IrO2 (P42/mnm, tetragonal), I bound to the O vacancy, I next to 4 Ir and 6 O by r²SCAN (remark: rough, from a coarse k-mesh) -> defect relaxation volume 19.2 Å^3
α-GaN, F–Cd complex (F_N–Cd_Ga), in its lowest form at each charge by r²SCAN (remark: not checked against measurements) -> ΔV_rel (q = +1, EF = EV) 12.4 Å^3, relaxation volume of the defect with charge +1, electron chemical potential at the CBM 18.1 Å^3, sensitivity of the defect formation energy to biaxial tensile strain in the (001) plane, charge state +1, electron chemical potential at the VBM -261 meV/%, strain derivative of the defect formation energy for uniaxial stress along [100] (tensile strain positive), charge state +1, EF at the VBM, minimum over defect orientations -99 meV/%, max ∂E_form/∂ε for [100] uniaxial stress, tension positive, maximum taken over orientations, charge state q = +1, εF = VBM -82 meV/%
Ni (Fm-3m, cubic), substitutional S atom (S_Ni) by GGA-PBEsol (remark: the same calculation in RPBE missed its lab check) -> defect relaxation volume 1.0 Å^3, slope of the defect formation energy versus biaxial strain in the (111) plane (tensile positive) -21 meV/%, lowest slope of formation energy vs. tensile strain among defect orientations, uniaxial stress along [100] -8 meV/%, strain derivative of the defect formation energy for uniaxial stress along [100] (tensile strain positive), maximum over defect orientations -2 meV/%
HfSiO4 (I41/amd), Al on Si's site next to B on Si's site, in its lowest form at each charge by HSEsol (remark: not checked against measurements) -> relaxation volume in charge state 0 3.1 Å^3, strain derivative of the formation energy in charge state 0 under tensile biaxial strain in the (001) plane -1 meV/%, lowest slope of formation energy vs. tensile strain among defect orientations, uniaxial stress along [100], charge 0 -61 meV/%, highest slope of formation energy vs. tensile strain among defect orientations, uniaxial stress along [100], charge 0 60 meV/%
α-quartz GeO2, vacancy–S complex (v_O–S_O), in the lowest form on its migration path by r²SCAN (remark: a rival form or path lies close; depends on the cell's size; not checked against measurements) -> ΔV_rel (q = +2, EF = EV) -3.9 Å^3, relaxation volume of the defect with charge +2, electron chemical potential at the CBM 9.5 Å^3
low quartz (SiO2), N–Ge complex (N_O–Ge_Si), in its lowest form at each charge by DD-r²SCAN (remark: not checked against measurements) -> ΔV_rel (q = +1, EF = EV) 4.5 Å^3, relaxation volume of the defect with charge +1, electron chemical potential at the CBM 25.1 Å^3
TiSi2 (Cmcm, orthorhombic), S bound to the Ti vacancy, S next to 8 Si by r²SCAN (remark: rough, from a coarse k-mesh) -> defect relaxation volume 10.0 Å^3
alpha-Al2O3 (R-3c, rhombohedral), interstitial Pt (Pt_i), in the lowest form on its migration path by r²SCAN (remark: depends on the cell's size; a rival form or path lies close; not checked against measurements) -> relaxation volume in charge state 0 25.3 Å^3
4H-SiC (P63mc, hexagonal), N–N complex (N_C–N_C), in its lowest form at each charge by HSE (remark: the pair may not be bound; not checked against measurements) -> ΔV_rel (q = +2, EF = EV) -5.3 Å^3, relaxation volume of the defect with charge +2, electron chemical potential at the CBM -4.6 Å^3, sensitivity of the defect formation energy to biaxial tensile strain in the (001) plane, charge state +2, electron chemical potential at the VBM 58 meV/%, strain derivative of the defect formation energy for uniaxial stress along [100] (tensile strain positive), charge state +2, EF at the VBM, minimum over defect orientations 19 meV/%, max ∂E_form/∂ε for [100] uniaxial stress, tension positive, maximum taken over orientations, charge state q = +2, εF = VBM 25 meV/%
hexagonal La2O3, vacancy–Hf complex (v_O–Hf_La), in its lowest form at each charge by HSE (remark: not checked against measurements) -> ΔV_rel (q = +1, EF = EV) -2.6 Å^3, relaxation volume of the defect with charge +1, electron chemical potential at the CBM -1.7 Å^3, sensitivity of the defect formation energy to biaxial tensile strain in the (001) plane, charge state +1, electron chemical potential at the VBM 81 meV/%, strain derivative of the defect formation energy for uniaxial stress along [100] (tensile strain positive), charge state +1, EF at the VBM, minimum over defect orientations -11 meV/%, max ∂E_form/∂ε for [100] uniaxial stress, tension positive, maximum taken over orientations, charge state q = +1, εF = VBM 54 meV/%
rock-salt TaC (Fm-3m, cubic), Fe-on-Ta substitution (Fe_Ta) by r²SCAN (remark: not checked against measurements) -> defect relaxation volume -1.6 Å^3, m_loc (solute) 3.3 Bohr magnetons, ΔM_tot (defective minus pristine cell) 3.8 Bohr magnetons, slope of the defect formation energy versus biaxial strain in the (001) plane (tensile positive) 56 meV/%, formation energy change per unit tensile strain under [100] uniaxial stress 24 meV/%
cubic diamond (C), NV center (v_C–N_C), in the lowest form on its migration path by r²SCAN (remark: a rival form or path lies close; this method missed its lab check) -> ΔV_rel (q = -1, EF = EV) 0.0 Å^3, relaxation volume of the defect with charge -1, electron chemical potential at the CBM -0.9 Å^3